- C6H15NO4 in P-3: r2SCAN+rVV10 basal-plane hole effective mass 9.7 m0, effective mass of holes in the c direction 7.3 m0
- O₆PbSrTi₂ in Amm2: r²SCAN effective mass of holes in the c direction 0.49 m0, b-axis hole effective mass 0.70 m0, hole effective mass along a 1.4 m0